{"compound": "PdCo3", "system": "thin film exposing the (0001) face, ca. 8 Å thick, outermost palladium exchanged for nickel", "method": "DFT (LDA)", "WF [eV]": 5.11}
{"compound": "Zn2CdS3", "space_group": "Cm, no. 8", "system": "In_Cd (site 2 of 2), on 1 of 6 sublattice sites", "method": "DFT-r2SCAN", "remark": "doubtful: the moment doesn't fit the electron count, so bands are partly filled on this k-mesh", "net spin magnetic moment per cell [μ_B]": 0.750, "maximum local spin moment [μ_B]": 0.179}
{"compound": "ZnPd14Sc", "space_group": "P4/mmm, no. 123", "system": "Au_Pd (site 2 of 5), doped with 7.14% gold", "method": "WC", "density of states within about 0.4 eV of the Fermi energy [states/eV per atom]": 1.004}
{"compound": "Sc2AgLiSe4", "space_group": "I-4, no. 82", "method": "BEEF-vdW", "directional harmonic mean hole mass ⟨1/mh*⟩⁻¹ [m₀]": 1.961}
{"compound": "Ca5Au2", "space_group": "C2/c", "system": "(001) surface, 11.4 Å film", "method": "r2SCAN+D3(BJ)-ATM", "surface energy [J/m^2]": 0.77}
{"compound": "Ag6Pt5", "space_group": "C2/m, no. 12", "system": "(001) facet, 13.3 Å thick", "method": "DFT-r2SCAN", "average nearest-neighbor distance [angstrom]": 2.749, "distance between the top and bottom atomic planes of the slab [angstrom]": 12.71, "minimum atomic pair distance r_min [angstrom]": 2.692}
{"compound": "Nb3Ti2N5", "space_group": "C2/m, no. 12", "system": "(010) facet, 4.3 Å thick", "method": "DFT-HSE06", "remark": "doubtful: it includes the strain energy of another functional's geometry", "surface energy [J/m^2]": 1.31}
{"compound": "PtGe2", "space_group": "Pnnm, no. 58", "system": "(110) facet, 12.7 Å thick", "method": "DFT-r2SCAN", "WF [eV]": 4.41}